Computed values

optB88-vdW//rev-vdW-DF2 predicts that the reaction Ru(EtCp)2* + O* → Ru(cyclo[C(CH2CH3)CCHCHCH])(EtCp)* + OH* on Ru(10-15) precovered with 5.9 O per nm² (1.69 nm² cell) (remark: the same calculation in rev-vdW-DF2 missed its lab check on clean surfaces' barriers; the search may have missed a lower arrangement of the layer; the clean surface's cell may differ in width) has a ΔE_TS relative to the clean surface (gas-phase reference for both) of 1.72 eV.